Computed values

| Crystal | Symmetry | Case | Theory | Remark | Result |
|---|---|---|---|---|---|
| C (carbon) | Fd-3m, No. 227 | Sn_C–B_C center, charge +1, atom: Sn with 6 C at 1.90 to 2.48 Å and 1 B at 2.01 Å, part of the defect | r2SCAN ΔSCF | such values missed their lab check, which had only other elements; one k-point can split like atoms by about 0.3 eV | core-level Sn 3d binding-energy shift (relative to Sn on C's site at charge 0) 1.82 eV; initial-state part of the Sn 3d shift (relative to Sn on C's site at charge 0) 1.89 eV; final-state (screening) part of the Sn 3d shift (relative to Sn on C's site at charge 0) -0.07 eV |
| Si (silicon) | - | Sn_Si–Pt_Si center, charge +2, atom: Sn with 3 Si at 2.55 to 2.56 Å and 1 Pt at 2.59 Å, part of the defect | r2SCAN ΔSCF | such values missed their lab check, which had only other elements; one k-point can split like atoms by about 0.3 eV; less sure, as charge may have moved towards the hole | core-level Sn 3d binding-energy shift (relative to Sn on Si's site at charge 0) 0.75 eV; final-state (screening) part of the Sn 3d shift (relative to Sn on Si's site at charge 0) -0.16 eV |
| amorphous Al2O3 layer on the SnO(001) substrate | - | Sn atom (bonded to 4 O at 2.06 to 2.14 Å and 1 Al at 2.66 Å; 1.9 Å from the defect's centre; 2.0 Å into the SnO from the interface) at a regular Sn-Al bond with added H (charge +1; 0.3 Å into the SnO from the interface) in a stack | HSE06 ΔSCF on HSE06+D3(BJ) geometries | atoms' shifts narrowly missed their lab check; one small model of the interface; the passivant doesn't stay bonded at the defect; the named bond stays whole, and another breaks | core-level Sn 3d binding-energy shift (relative to the mean line inside the SnO without the defect) 0.69 eV |
| GaN (gallium(III) nitride) | - | Sn_Ga–Li_Ga center, charge -1, atom: Sn with 4 N at 1.99 to 2.09 Å, part of the defect | r2SCAN ΔSCF | such values missed their lab check, which had only other elements | core-level Sn 3d binding-energy shift (relative to Sn on Ga's site at charge +1) -0.95 eV; initial-state part of the Sn 3d shift (relative to Sn on Ga's site at charge +1) -0.96 eV; final-state (screening) part of the Sn 3d shift (relative to Sn on Ga's site at charge +1) 0.01 eV |